{"compound": "NbAu2", "space_group": "I4/mmm", "system": "(001) surface, 12.1 Å film", "method": "PET-OMat-S (machine-learned potential)", "surface formation energy [J/m2]": 0.9}
{"compound": "Sn4Bi2P(10-11) slab", "space_group": "R-3m", "system": "11.0 Å film", "method": "vdW-DF-cx", "surface formation energy [J/m2]": 0.6}
{"compound": "MgZnGa", "space_group": "C2/m", "system": "(001) surface, 14.8 Å film", "method": "r2SCAN meta-GGA", "surface formation energy [J/m2]": 0.7}
{"compound": "WIrCo2", "space_group": "Cmcm", "system": "(110) surface, 9.1 Å film", "method": "r²SCAN+rVV10", "remark": "doubtful: it includes the strain energy of another functional's geometry", "surface formation energy [J/m2]": 3.0}
{"compound": "MnPt2Al(110) slab", "space_group": "P4/mmm", "system": "16.1 Å film", "method": "DFT-LDA", "remark": "not the ground state; doubtful: it includes the strain energy of another functional's geometry", "surface formation energy [J/m2]": 2.0}
{"compound": "Co2Ni", "space_group": "I4/mmm", "system": "(100) surface, 3.7 Å film", "method": "DFT (PBEsol)", "surface formation energy [J/m2]": 2.8}
{"compound": "Cs2MoOBr5(100) slab", "space_group": "I4mm", "system": "7.5 Å film", "method": "r²SCAN+D3(BJ)", "remark": "doubtful: it includes the strain energy of another functional's geometry", "surface formation energy [J/m2]": 0.2}
{"compound": "Ta2Sn(110) slab", "space_group": "I4/mmm", "system": "10.0 Å film", "method": "PET-OMAD-S (machine-learned potential)", "surface formation energy [J/m2]": 1.8}
{"compound": "Nb3Ru(001) slab", "space_group": "Cmcm", "system": "4.5 Å film", "method": "DFT (PBEsol)", "surface formation energy [J/m2]": 2.6}
{"compound": "Ra2LuMoO6(110) slab", "space_group": "Fm-3m", "system": "11.8 Å film", "method": "r²SCAN+D3(BJ)", "surface formation energy [J/m2]": 1.5}
{"compound": "La3IrPt(100) slab", "space_group": "C2/m", "system": "14.2 Å film", "method": "optB88-vdW", "remark": "doubtful: it includes the strain energy of another functional's geometry", "surface formation energy [J/m2]": 1.0}
{"compound": "IrRh8", "space_group": "I4/mmm", "system": "(001) surface, 3.8 Å film", "method": "HSE06 hybrid DFT", "remark": "doubtful: it includes the strain energy of another functional's geometry", "surface formation energy [J/m2]": 2.7}
{"compound": "BiAs3Se6(010) slab", "space_group": "P21/m", "system": "7.7 Å film", "method": "WC", "remark": "doubtful: it includes the strain energy of another functional's geometry", "surface formation energy [J/m2]": 0.4}
{"compound": "La4InTe3", "space_group": "I4/mmm", "system": "(100) surface, 9.6 Å film", "method": "HSE12", "remark": "doubtful: it includes the strain energy of another functional's geometry", "surface formation energy [J/m2]": 0.5}
{"compound": "In3SbS6(010) slab", "space_group": "P21/m", "system": "3.8 Å film", "method": "rMS-RPBEl", "remark": "doubtful: it includes the strain energy of another functional's geometry", "surface formation energy [J/m2]": 0.1}
{"compound": "Au5Ag4Ge", "space_group": "P4/mmm", "system": "(101) surface, 5.7 Å film", "method": "HSE06 hybrid DFT", "remark": "doubtful: it includes the strain energy of another functional's geometry", "surface formation energy [J/m2]": 0.7}
{"compound": "Sc6AsS5(010) slab", "space_group": "C2/m", "system": "11.0 Å film", "method": "BEEF-vdW", "remark": "doubtful: it includes the strain energy of another functional's geometry", "surface formation energy [J/m2]": 1.0}
{"compound": "CuIn6Sb2(10-10) slab", "space_group": "P-62m", "system": "13.6 Å film", "method": "BEEF-vdW", "remark": "doubtful: it includes the strain energy of another functional's geometry", "surface formation energy [J/m2]": 0.3}
{"compound": "CsHO", "space_group": "Pnma", "system": "(100) surface, 4.4 Å film", "method": "DFT (PBEsol)", "surface formation energy [J/m2]": 0.2}
{"compound": "Ta4W(100) slab", "space_group": "I4/m", "system": "3.6 Å film", "method": "DFT (PBEsol)", "surface formation energy [J/m2]": 3.1}
{"compound": "Ta2CN", "space_group": "Cmc21", "system": "(110) surface, 4.1 Å film", "method": "rev-vdW-DF2", "remark": "doubtful: it includes the strain energy of another functional's geometry", "surface formation energy [J/m2]": 3.0}
{"compound": "Hf6MoAl", "space_group": "I4/mmm", "system": "(100) surface, 6.8 Å film", "method": "HSE06 hybrid DFT", "remark": "doubtful: it includes the strain energy of another functional's geometry", "surface formation energy [J/m2]": 1.9}
{"compound": "CaLaNiCu(010) slab", "space_group": "Amm2", "system": "3.9 Å film", "method": "DFT (PBEsol)", "surface formation energy [J/m2]": 0.9}
{"compound": "Mn2Zn5(001) slab", "space_group": "C2/c", "system": "10.2 Å film", "method": "HISS", "remark": "not the ground state; doubtful: it includes the strain energy of another functional's geometry", "surface formation energy [J/m2]": 1.2}